Zr2NbS6 (space group C2/m) by r2SCAN+rVV10 → calculated electronic band gap 0.00 eV
orthorhombic Ag4Te2SeS5 (space group Amm2) by r2SCAN+rVV10 → calculated electronic band gap 0.00 eV
monoclinic CaTiVP3O12 (space group Cc) by hybrid DFT (HSE06) → calculated electronic band gap 2.59 eV
orthorhombic Y4LaSe6 (space group Cmcm) by hybrid DFT (HSE06) → calculated electronic band gap 0.00 eV
tetragonal Zn3CuK4F12 (space group I4/mmm) by r2SCAN+U → calculated electronic band gap 2.22 eV
trigonal lithium barium phosphate (LiBaPO4) (space group P31c) by hybrid DFT (HSE06) → calculated electronic band gap 6.37 eV
melilite-type Al3GdSrO7 (space group Cmm2) by hybrid DFT (HSE06) → calculated electronic band gap 5.95 eV
Bi6MnSe10 (space group R-3m) by hybrid DFT (HSE06) → calculated electronic band gap 0.88 eV